DFT results

crystal, space group, functional, result
Cs4ZnS3, P21/c, r2SCAN+rVV10, mean Cs Bader volume 40.3 Å3; mean Zn Bader volume 15.5 Å3; mean S Bader volume 39.3 Å3
Ba3Pt2O9, R-3c, r²SCAN, mean Ba Bader volume 22.2 Å3; mean Pt Bader volume 11.3 Å3; mean O Bader volume 12.6 Å3
Ti4MoIn3, P4/mmm, r²SCAN, mean Ti Bader volume 12.8 Å3; mean Mo Bader volume 21.2 Å3; mean In Bader volume 24.8 Å3
MnRh, Pm-3m, r²SCAN, mean Mn Bader volume 10.4 Å3; mean Rh Bader volume 17.5 Å3
C18H12N2NiO4, C2/m, r2SCAN+rVV10, mean N Bader volume 12.7 Å3; mean H Bader volume 6.7 Å3; mean Ni Bader volume 9.0 Å3; mean C Bader volume 10.7 Å3; mean O Bader volume 15.7 Å3
NiAsTe4, P2/m, r2SCAN+rVV10, mean Ni Bader volume 12.4 Å3; mean As Bader volume 19.3 Å3; mean Te Bader volume 31.1 Å3
Ba2TeO5, C2, r²SCAN, mean Ba Bader volume 27.0 Å3; mean Te Bader volume 10.6 Å3; mean O Bader volume 18.0 Å3
Zr5ZnSi3, P63/mcm, r²SCAN, mean Zr Bader volume 15.4 Å3; mean Zn Bader volume 17.3 Å3; mean Si Bader volume 23.7 Å3
Ba2Zn3Ge5, Ibam, r²SCAN, mean Ba Bader volume 25.7 Å3; mean Zn Bader volume 17.2 Å3; mean Ge Bader volume 23.7 Å3
FeNi4Al, C2/m, r²SCAN, mean Fe Bader volume 10.4 Å3; mean Ni Bader volume 12.8 Å3; mean Al Bader volume 5.4 Å3
V2Ni3Pt, Pmm2, r²SCAN, mean V Bader volume 9.4 Å3; mean Ni Bader volume 11.9 Å3; mean Pt Bader volume 17.5 Å3
Ta2CSe2, R-3m, r2SCAN+rVV10, mean Ta Bader volume 11.9 Å3; mean C Bader volume 12.0 Å3; mean Se Bader volume 25.5 Å3
ZnIrSbO6, P42nm, r²SCAN, mean Zn Bader volume 8.3 Å3; mean Ir Bader volume 11.3 Å3; mean Sb Bader volume 9.4 Å3; mean O Bader volume 11.7 Å3
Ni3AsS, Pmc21, r²SCAN, mean Ni Bader volume 11.2 Å3; mean As Bader volume 16.9 Å3; mean S Bader volume 18.4 Å3
BaUP2S8, P42/mbc, r2SCAN+rVV10, mean Ba Bader volume 26.7 Å3; mean U Bader volume 19.2 Å3; mean P Bader volume 10.1 Å3; mean S Bader volume 29.8 Å3
NaTl2CaBr5, Cmc21, r2SCAN+rVV10, mean Na Bader volume 9.8 Å3; mean Tl Bader volume 32.1 Å3; mean Ca Bader volume 13.9 Å3; mean Br Bader volume 39.8 Å3
CdRuF6, R-3, r²SCAN, mean Cd Bader volume 14.3 Å3; mean Ru Bader volume 10.5 Å3; mean F Bader volume 14.5 Å3
SrPd2SnP, P4/nmm, r²SCAN, mean Sr Bader volume 18.0 Å3; mean Pd Bader volume 20.6 Å3; mean Sn Bader volume 22.8 Å3; mean P Bader volume 19.2 Å3
Ba2YTe3, C2/m, r2SCAN+rVV10, mean Ba Bader volume 29.3 Å3; mean Y Bader volume 17.9 Å3; mean Te Bader volume 49.0 Å3
Ba5Sr3, Pmm2, r²SCAN, mean Ba Bader volume 60.2 Å3; mean Sr Bader volume 62.4 Å3
HfFeSn, Cmcm, r²SCAN, mean Hf Bader volume 16.2 Å3; mean Fe Bader volume 14.5 Å3; mean Sn Bader volume 23.1 Å3
BaSe, R3m, r2SCAN+rVV10, mean Ba Bader volume 29.0 Å3; mean Se Bader volume 43.0 Å3
CrTi3Se6, R-3, r²SCAN, mean Cr Bader volume 11.4 Å3; mean Ti Bader volume 9.9 Å3; mean Se Bader volume 27.4 Å3
TcAl6, Cmcm, r²SCAN, mean Tc Bader volume 38.8 Å3; mean Al Bader volume 12.1 Å3